First-principles data

formula; system; method; remark; result
a single Mo adatom on Ti(0001); unreacted with the surface; PBEsol; "the same calculation in r2SCAN+rVV10 missed its lab check; includes a change of the slab's own moment; the program warned about an electronic state; the slab's magnetism may be an artefact"; binding energy against the free atom (positive if bound) 5.60 eV
the gas-phase dissociation TiCl2Br → TiClBr + Cl; -; CCSD(T)//ωB97X-D3(BJ); not checked against measurements; bond dissociation energy at 0 K 4.53 eV
non-crystalline In–Ga–Zn oxide with [In]:[Ga]:[Zn] = 3:1:1; "O atom (neighbours In at 2.12 Å (which has 6 O), In at 2.13 Å (6 O), In at 2.14 Å (4 O); 2.59 Å from the defect) at interstitial H (charge -1; as H on metal; nearest metals In at 1.8 Å, Ga at 1.9 Å, In at 2.8 Å, In at 3.0 Å and In at 3.2 Å)"; r2SCAN ΔSCF; "not checked against measurements; a learned potential made the glass; usually not the lowest form at this charge; without the cell's charged background, about 0.2 eV higher per unit of positive charge"; core-level O 1s binding-energy shift (relative to its element's mean in the defect-free film) -0.73 eV
CF₂/Cl/Si₀.₅Ge₀.₅(100)-(2×1) with 1 ML Cl, i.e. one Cl per surface dimer atom; adsorbed without dissociation, 0.82/nm²; r2SCAN+rVV10; "one random arrangement of the alloy; at best metastable, as a reacted form is lower in r2SCAN+rVV10"; "net Bader charge on the adsorbate -0.02 e; vacuum level shift on adsorption -0.14 eV"
adsorbate-free Al(111); "surface Al atom (bonded to 6 Al, and to Cl and Mo of the adsorbate; 0.4 Å above the adsorbate-free surface's top heavy atom) beside intact adsorbed MoO2Cl2, coverage 0.91 × 10¹⁴ cm⁻²"; r2SCAN on r2SCAN+rVV10 geometries; "partly dissociated, with a bond stretched by over 18%; at best metastable, as a reacted form is lower"; "Bader charge of Al (ground state) 0.65 e; Bader charge of Al (with the core hole, counting its charge) -0.48 e"
a-InGaZnO₄ obtained at a quenching rate of 270 K ps⁻¹; "In atom (neighbours O at 2.03, 2.05, 2.21, 2.25 and 2.31 Å; nearest metal Ga at 2.88 Å; 2.4 Å from the defect) at an O vacancy (charge +2; the missing O was bonded to 2 In and 2 Zn; nearest metals In at 2.2 Å, In at 2.4 Å, Zn at 2.7 Å, Zn at 2.9 Å and Zn at 3.1 Å)"; LAK ΔSCF on r2SCAN geometries; "not checked against measurements; a learned potential made the glass; without the cell's charged background, about 0.2 eV higher per unit of positive charge"; core-level In 3d binding-energy shift (relative to its element's mean in the defect-free film) 0.61 eV
GaAs; boron at an interstitial site, +1 charge state, 1 × 10²⁰ defects per cm³, excluding phonon scattering by free carriers; r2SCAN + T-matrix and Boltzmann transport; "this method missed its lab check on dopants that give free carriers; the defect's scattering is probably a little low"; "lattice thermal conductivity at 300 K (free paths limited by boundaries to 20 nm) 5.14 W/(m K); lattice thermal conductivity at 300 K (free paths limited by boundaries to 100 nm) 9.22 W/(m K); lattice thermal conductivity at 300 K (free paths limited by boundaries to 1000 nm) 14.9 W/(m K)"
elementary step cyclo[CH₂CH₂CH₂CH₂CH₂]* → cyclo[CH₂CH₂CH₂CH₂CH]* + H* on the N/Ti-terminated TiN(100) surface; -; optB88-vdW//rev-vdW-DF2; not checked against measurements; reaction energy (each species adsorbed separately) 0.91 eV